Simulation summary

When tetragonal IrTiO<sub>4</sub> (space group P-42<sub>1</sub>m) is calculated with PBEsol, the mean density of states in a window of roughly ±0.4 eV centred on E<sub>F</sub> is 0.370 states/eV per atom and the energy difference ΔE with respect to the I41md ordered configuration is -11.42 meV per atom. We ran N12 on rhombohedral CuAg<sub>7</sub> (space group R-3m) ((0001)-plane biaxial strain: -3%, cell clamped out of plane) and found that its mean density of states in a window of roughly ±0.2 eV centred on E<sub>F</sub> is 0.255 states/eV per atom. When tetragonal InK<sub>3</sub>F<sub>6</sub> (space group I4/m) is calculated with PBEsol, the electron effective mass m* is 0.60 mₑ. When monoclinic AlCdLiTe<sub>3</sub> (space group Cm) is calculated with r2SCAN, the theoretical energy gap is 1.81 eV. We ran r2SCAN+D3(BJ) on trigonal Pt<sub>3</sub>SnZrSe<sub>10</sub> (space group P3m1) ((0001) biaxial strain, ε = +0.8%) and found that its out-of-plane strain ε<sub>⊥</sub> for the (0001) orientation is -1.055 %. We ran r2SCAN+SOC on rhombohedral AlZnSbSe (space group R3m) and found that its cell volume per atom is 26.2 Å3/atom. When tetragonal PdNbTa (space group P4/nmm) ((001) biaxial strain, ε = -1.5%) is calculated with r2SCAN, the out-of-plane strain ε<sub>⊥</sub> for the (001) orientation is 1.688 %. When rhombohedral Sn<sub>8</sub>AuPt<sub>3</sub> (space group R-3) (at 3 GPa) is calculated with mBEEF, the mean density of states in a window of roughly ±0.4 eV centred on E<sub>F</sub> is 0.469 states/eV per atom. We ran HSE06+D3(BJ) on triclinic C<sub>11</sub>H<sub>20</sub>N<sub>2</sub>O<sub>3</sub> (space group P1) and found that its theoretical energy gap is 6.32 eV. We ran MACE-MPA-0 (machine-learned potential) on hexagonal AlPtV (space group P6<sub>3</sub>/mmc) and found that its formation energy is -0.66 eV atom⁻¹. When trigonal GeGaPSe (space group P3m1) is calculated with rev-vdW-DF2, the arithmetic mean of the Voigt and Reuss shear moduli is 22.81 GPa, the isotropic Young's modulus in the Voigt–Reuss–Hill (VRH) scheme is 55.66 GPa, the elastic stiffness coefficient c<sub>11</sub> is 115.9 GPa, the elastic stiffness coefficient c<sub>12</sub> is 24.69 GPa and the elastic stiffness coefficient c<sub>13</sub> is 16.12 GPa. We ran PBEsol on tetragonal MoAgLiO<sub>4</sub> (space group I-4) and found that its lowest optical phonon frequency at Γ (imaginary shown as negative) is 68.28 1/cm, its average high-frequency dielectric constant is 3.681, its direction-averaged n(0) is 1.919 and its birefringence n<sub>∥</sub> − n<sub>⊥</sub> relative to the optic axis is 0.145. We ran r2SCAN0 on Sc3Ga2Al2N7 (space group R3m) and found that its theoretical E<sub>g</sub>^dir is 3.488 eV. When Ta2V2NbCr7Mo4 (space group I-42m) is calculated with SevenNet-l3i5 (machine-learned potential), the incompressibility is 236 GPa. When tetragonal Zn<sub>5</sub>Zr<sub>4</sub>Hf (space group P4/mmm) is calculated with PET-OMat-S (machine-learned potential), the formation energy is -0.27 eV atom⁻¹. When cubic MnRb<sub>2</sub>Cl<sub>6</sub> (space group Fm-3m) (moments aligned in the same direction) is calculated with PBEsol+U, the largest local magnetic moment (spin contribution) is 3.524 μ_B.